First-principles data

With PBE, we obtain for monoclinic BaTe<sub>4</sub>O<sub>9</sub> in C2/c a unit-cell parameter a of 20.350 Å, a lattice parameter b of 4.592 Å, a lattice parameter c of 23.401 Å and a β angle of 111.93 °.